crystal	symmetry	case	functional	remark	result
underdense amorphous InGaZnO4 of density 5.53 g/cm³	-	Ga atom (bonded to 4 O; 3.09 Å from the defect) at an O vacancy holding two H (charge 0; as two H on metals; the missing O was bonded to 1 In, 1 Ga and 1 Zn; nearest metals Zn at 2.6 Å, In at 2.6 Å, Ga at 2.7 Å, Zn at 2.9 Å and Zn at 3.2 Å)	HSE06 on r2SCAN geometries	such values missed their lab check; a learned potential made the glass	⁷¹Ga quadrupolar coupling constant C_Q 12.9 MHz
model of the native oxide film on cobalt, wurtzite CoO(0001) with bridging OH at a surface density of 5.7 nm⁻²	-	aniline adsorbed, 1.40 nm² cell	HSE06-D3(BJ)//r2SCAN+rVV10	not checked against measurements; includes a rearrangement of the surface	energy of molecular adsorption, with negative values meaning bound -1.49 eV
β-trisilicon tetranitride	-	Si antisite on the N site paired with H in an interstitial position, in its lowest form at each charge	DD-r2SCAN	the pair may not be bound; not checked against measurements	relaxation volume at charge -2, Fermi level at the top of the valence band 12.4 Å^3; relaxation volume at charge -2, Fermi level at the bottom of the conduction band 7.9 Å^3; change in formation energy per unit tensile biaxial strain in the (001) plane for charge state -2 with the Fermi level at the valence band maximum -203 meV/%; minimum ∂E_form/∂ε over orientations, uniaxial tension along [100] with lateral relaxation, charge state -2, Fermi level at E_v -234 meV/%; maximum strain derivative of the defect formation energy over orientations, uniaxial tension along [100], charge state -2, Fermi level at the VBM 162 meV/%
non-crystalline HfO2 with 6.7 surface OH groups per square nanometer	-	tetrakis(tert-butoxo)hafnium adsorbed on a full inhibitor layer of acetic acid (bound by AcOH + OH* → C2H3O2* + H2O; 6.7 per nm²), less one molecule per cell,, 1.19 nm² cell	ωB97M-V//r2SCAN+rVV10	not checked against measurements; crowded by its periodic images; includes a rearrangement of the surface; one patch of a glass that a learned potential made	energy of molecular adsorption, with negative values meaning bound -1.38 eV
α-cristobalite SiO2(101) with 4.9 F atoms per nm²	-	etch step (*O)3SiF + CF3(g) → (*O)2SiF• + *OCF3 (CF3• breaking the Si-O back bond, from the O side), 1.63 nm² cell	rev-vdW-DF2//r2SCAN+rVV10	r2SCAN+rVV10 missed its lab check on barriers; other bonds change too; semilocal DFT tends to lower or remove radicals' barriers	barrier height for the reverse reaction 2.12 eV
*CHCO → *CHC + *O on Ru(0001) predosed with oxygen to 11.8 atoms nm⁻²	-	1.02 nm² cell	harmonic transition-state theory on rev-vdW-DF2	this method missed its lab check on clean surfaces' barriers; an adsorbed state may be short-lived	log10 of the rate constant of the forward reaction in s⁻¹ at 200 °C -13.9; log10 of the rate constant of the forward reaction in s⁻¹ at 300 °C -9.5; log10 of the rate constant of the forward reaction in s⁻¹ at 400 °C -6.3
elemental silicon	Fd-3m, #227	ordered alloy formed by replacing 1 out of every 8 Si atoms with B, neutral Si7B cell of symmetry P-43m, in shear on (111) along [11-2], other stresses relaxed	HSE06 on r2SCAN geometries	not checked against measurements; a rough estimate, from a coarse k-mesh; earlier instabilities weren't tested	ideal shear strength τ_max (estimated at the strain where the r2SCAN stress peaks) 9.26 GPa
gas-phase reaction WF3 → WF2 + F	-	-	CCSD(T)//PBE0-D3(BJ)	spin-orbit coupling is treated only roughly; a ground state's spin is unsure	ΔH_diss(298 K) of the bond 519.7 kJ/mol
single interstitial Ru atom in a-Al2SiO5	-	charge +3, mean over cells' lowest sites	r²SCAN	this method missed its lab check; a learned potential made the glass	separation of the ruthenium atom from its closest neighbor 1.90 Å
Al	Fm-3m	free-standing 0.45 nm diameter [100] nanowire, 4 atoms per repeat, 300 K, current along the wire	r²SCAN	not checked against measurements; magnetic here, unlike the bulk, perhaps spuriously; another spin state competes	ballistic electrical conductance for a chemical potential shift of -0.2 eV 3.85 G₀; ballistic electrical conductance for a chemical potential shift of -0.1 eV 1.63 G₀; ballistic electrical conductance for a chemical potential shift of +0.1 eV 1.86 G₀; ballistic electrical conductance for a chemical potential shift of +0.2 eV 3.90 G₀
hydroxylated (-111) surface of monoclinic ZrO2 with 4.5 bridging OH groups per nm²	-	surface O atom (bonded to Zr, and to Hf of the adsorbate; accepting an H bond from O; 0.4 Å above the adsorbate-free surface's top heavy atom) beside the adsorbed product of the step O-H* + Hf(NEtMe)4 → O-Hf(NEtMe)3* + HNEtMe, coverage 0.75 per nm²	r2SCAN+rVV10	the product may have lower forms	interatomic distance between bonded O and Zr atoms 2.07 Å; bond length between surface O and adsorbate Hf 1.90 Å; H-bond distance as acceptor, measured to the H on the donor O 2.07 Å
4H-SiC	P63mc	interstitial Ta, net spin 1 μB at charge +2 and 0 μB at charge +1	HSE06	such values missed their lab check	emission FWHM at 0 K for electron capture in charge state +2 0.32 eV; luminescence band width at 0 K for capture of a hole by the defect with charge +1 0.32 eV